{"compound": "hexagonal InGaO3", "space_group": "P6_3/mmc, no. 194", "system": "Sn incorporated on the Ga sublattice, 1/6 substitution", "method": "PBE", "remark": "doubtful", "substitutional energy [eV]": 1.63}
{"compound": "monoclinic ordered Sn0.2Ge0.4Si0.4", "space_group": "Cm, no. 8", "system": "Al incorporated on the Si sublattice (site 3 of 4), 1/12 substitution", "method": "r2SCAN", "substitutional energy [eV]": -0.18}
{"compound": "SrAg4Sb2", "space_group": "R-3m", "system": "(10-10) surface, 5.4 Å film", "method": "PBEsol", "computed band gap [eV]": 0.00}
{"compound": "monoclinic Sc5GaN6 (100)", "space_group": "C2/m, no. 12", "system": "20.3-Å-thick slab", "method": "vdW-DF2", "conduction band minimum below the vacuum level [eV]": 3.36}
{"compound": "NbWSi4", "space_group": "C2/m", "system": "(100) surface, 16.1 Å film", "method": "PBE", "E_vac − EF [eV]": 4.27}
{"compound": "monoclinic Ag2CuSn (010)", "space_group": "P2_1/m, no. 11", "system": "4.6-Å-thick slab", "method": "r2SCAN", "E_vac − EF [eV]": 4.40}
{"compound": "rhombohedral ordered MnS0.25Se1.75", "space_group": "R3, no. 146", "method": "PBE", "DOS within ~0.4 eV of EF [states/eV per atom]": 0.656, "electron spin polarization in an energy window around EF [%]": -77.16, "highest spin magnetic moment among all atomic sites [μ_B]": 1.205}
{"compound": "CsCl-type SiCo", "space_group": "Pm-3m", "system": "(110) surface, 9.8 Å film", "method": "PBEsol", "net magnetization [μB/atom]": 0.21}